First-principles data

OFR2 predicts that NbV2Ge6 [C222] has a density of states N(E) averaged over approximately E_F ± 0.2 eV of 0.538 states/eV per atom.
LDA predicts that Zn3Al4Ga [R-3m] (+1.2% shear strain between [1-100] and [11-20]) has a density of states N(E) averaged over approximately E_F ± 0.2 eV of 0.346 states/eV per atom.
optB86b-vdW gives C₄Nb₄Ti [I4/m] a density of states N(E) averaged over approximately E_F ± 0.2 eV of 0.479 states/eV per atom.
LDA gives IrMo₄NiPt₂ [Amm2] a density of states N(E) averaged over approximately E_F ± 0.2 eV of 0.987 states/eV per atom.
LDA gives Al₂Co₃ [P4/mmm] (+1.5% (001) biaxial strain) a density of states N(E) averaged over approximately E_F ± 0.2 eV of 0.759 states/eV per atom, a spin polarisation near the Fermi level of -41.90 % and a largest single-site spin moment (m_max) of 1.736 Bohr magnetons.
r²SCAN gives CMoNZr [P3m1] a density of states N(E) averaged over approximately E_F ± 0.2 eV of 0.386 states/eV per atom.
r2SCAN+rVV10 predicts that HfS₂Se₂V [P3̄m1] has a density of states N(E) averaged over approximately E_F ± 0.2 eV of 0.277 states/eV per atom, a spin polarisation near the Fermi level of 84.21 %, a largest single-site spin moment (m_max) of 1.362 Bohr magnetons and an orbital contribution to the magnetic moment of the most magnetic element of -0.031 Bohr magnetons.
MS2 gives A15 AlV₃ (remark: doubtful: the cell's symmetry or starting geometry may have kept it from a lower structure) a density of states N(E) averaged over approximately E_F ± 0.2 eV of 1.842 states/eV per atom.
WC gives Pt₃V₂Zn [P4/mmm] (+1.6% (110) biaxial strain) a density of states N(E) averaged over approximately E_F ± 0.2 eV of 0.611 states/eV per atom.
r²SCAN predicts that WTi2O6 [P-31m] has a density of states N(E) averaged over approximately E_F ± 0.2 eV of 0.325 states/eV per atom, a spin polarisation near the Fermi level of 92.37 % and a largest single-site spin moment (m_max) of 1.002 Bohr magnetons.
r²SCAN gives TaTiCo2 [P4/mmm] (-4.5% uniaxial strain along [001]) a density of states N(E) averaged over approximately E_F ± 0.2 eV of 1.113 states/eV per atom, a mean Fermi speed of 3.459 10⁵ m/s, a strain energy per atom of 15.56 meV per atom and a uniaxial stress (tension positive) of -9.873 GPa.
HSE06 gives Au₂NiSn [P4/nmm] (remark: doubtful: it relaxed to a cell whose proportions differ from the given one's by over 8%) a density of states N(E) averaged over approximately E_F ± 0.2 eV of 0.305 states/eV per atom, a second-order elastic constant C11 of 155.4 GPa, a second-order elastic constant C12 of 111.5 GPa, a second-order elastic constant C13 of 142.4 GPa, a second-order elastic constant C33 of 120.9 GPa and a second-order elastic constant C44 of 4.10 GPa.
PBEsol predicts that SrTlO3 [Pm-3m] (on the lattice of BaTlO3) has a density of states N(E) averaged over approximately E_F ± 0.2 eV of 0.423 states/eV per atom, an arithmetic mean of the Voigt and Reuss shear moduli of 41.91 GPa, an E_Hill of 108.3 GPa, a second-order elastic constant C11 of 174.8 GPa, a second-order elastic constant C12 of 42.50 GPa and a second-order elastic constant C44 of 30.61 GPa.
AM05 gives Al₅CoNiTa [Pmm2] a density of states N(E) averaged over approximately E_F ± 0.2 eV of 0.467 states/eV per atom.
LDA gives Bi₂LaNi [P4/nmm] a density of states N(E) averaged over approximately E_F ± 0.2 eV of 0.687 states/eV per atom.
r²SCAN gives HfWB2 [Amm2] a density of states N(E) averaged over approximately E_F ± 0.2 eV of 0.158 states/eV per atom.
r²SCAN gives N₂TiV [C2/m] (+1.5% [001] uniaxial strain, lateral dimensions fixed) a density of states N(E) averaged over approximately E_F ± 0.2 eV of 0.327 states/eV per atom, a strain energy per atom of 2.922 meV per atom and a uniaxial stress (tension positive) of 7.188 GPa.
PBEsol predicts that Co₃PtY₄ [P4/mmm] has a density of states N(E) averaged over approximately E_F ± 0.2 eV of 0.494 states/eV per atom, a spin polarisation near the Fermi level of 5.76 % and a largest single-site spin moment (m_max) of 0.729 Bohr magnetons.
WC gives Sc4Co [I4/m] a density of states N(E) averaged over approximately E_F ± 0.2 eV of 1.249 states/eV per atom.
rev-vdW-DF2 predicts that F₂NiPt [R3̄m] (+2.4% (0001) biaxial strain) has a density of states N(E) averaged over approximately E_F ± 0.2 eV of 0.810 states/eV per atom, a mean Fermi speed of 2.419 10⁵ m/s, a spin polarisation near the Fermi level of 2.17 %, a largest single-site spin moment (m_max) of 1.608 Bohr magnetons, a strain energy per atom of 9.304 meV per atom and an average in-plane stress (σ_xx + σ_yy)/2 (tensile > 0) of 4.396 GPa.
LAK predicts that ordered SnSe₁.₅Te₀.₅ [P3m1] has a density of states N(E) averaged over approximately E_F ± 0.2 eV of 0.477 states/eV per atom.
r²SCAN predicts that MgN₅Zr₄ [I4/m] has a density of states N(E) averaged over approximately E_F ± 0.2 eV of 0.216 states/eV per atom.
PBEsol predicts that CeN [Fm-3m] (+0.5% biaxial strain in the (111) plane) has a density of states N(E) averaged over approximately E_F ± 0.2 eV of 1.238 states/eV per atom, a mean Fermi speed of 2.320 10⁵ m/s, a strain energy per atom of 0.577 meV per atom and an average in-plane stress (σ_xx + σ_yy)/2 (tensile > 0) of 1.325 GPa.
PBEsol predicts that BeFe₂Si [Fm3̄m] has a density of states N(E) averaged over approximately E_F ± 0.2 eV of 0.927 states/eV per atom, a mean Fermi speed of 3.502 10⁵ m/s, a spin polarisation near the Fermi level of -43.25 % and a largest single-site spin moment (m_max) of 0.557 Bohr magnetons.
PBEsol gives Nb₄Rh₅V [P4/mmm] a density of states N(E) averaged over approximately E_F ± 0.2 eV of 0.895 states/eV per atom.
GAM gives AlNdSi₂ [P3̄m1] (+2.4% equibiaxial strain in (0001), other strain components zero) a density of states N(E) averaged over approximately E_F ± 0.2 eV of 2.260 states/eV per atom, a spin polarisation near the Fermi level of 88.08 %, a largest single-site spin moment (m_max) of 3.526 Bohr magnetons, a strain energy per atom of 12.28 meV per atom and an average in-plane stress (σ_xx + σ_yy)/2 (tensile > 0) of 4.239 GPa.
r2SCAN+rVV10 gives Al₃LaPd₂RhY₂ [Amm2] (under uniaxial strain of +3% in the [001] direction) a density of states N(E) averaged over approximately E_F ± 0.2 eV of 0.642 states/eV per atom.
r²SCAN predicts that Mo₂N₂SiTi [P4mm] has a density of states N(E) averaged over approximately E_F ± 0.2 eV of 0.840 states/eV per atom.
r²SCAN gives BaO₆PdPt₂ [Cmmm] a density of states N(E) averaged over approximately E_F ± 0.2 eV of 0.206 states/eV per atom, an arithmetic mean of the Voigt and Reuss shear moduli of 53.01 GPa, an E_Hill of 145.0 GPa, a Poisson's ratio from the Hill-averaged bulk and shear moduli of 0.368, a polycrystalline longitudinal sound velocity of 5.206 km/s and a S-wave velocity of the polycrystalline material of 2.381 km/s.
r²SCAN gives Co₃Si [Cmcm] a density of states N(E) averaged over approximately E_F ± 0.2 eV of 0.474 states/eV per atom, a spin polarisation near the Fermi level of -9.47 %, an arithmetic mean of the Voigt and Reuss shear moduli of 111.0 GPa, an E_Hill of 286.7 GPa, a largest single-site spin moment (m_max) of 1.927 Bohr magnetons and a Poisson's ratio from the Hill-averaged bulk and shear moduli of 0.291.
PBEsol gives Ni4Pt4Cu [I4/mmm] (+3% biaxial strain in the (110) plane) a density of states N(E) averaged over approximately E_F ± 0.2 eV of 1.691 states/eV per atom, a spin polarisation near the Fermi level of -53.51 %, a largest single-site spin moment (m_max) of 0.628 Bohr magnetons, a strain energy per atom of 14.44 meV per atom and an average in-plane stress (σ_xx + σ_yy)/2 (tensile > 0) of 5.427 GPa.
PBEsol predicts that Ge₆WZr₂ [C222] has a density of states N(E) averaged over approximately E_F ± 0.2 eV of 0.265 states/eV per atom, an arithmetic mean of the Voigt and Reuss shear moduli of 105.5 GPa, an E_Hill of 254.2 GPa, a Poisson's ratio from the Hill-averaged bulk and shear moduli of 0.204, a polycrystalline longitudinal sound velocity of 5.642 km/s and a S-wave velocity of the polycrystalline material of 3.439 km/s.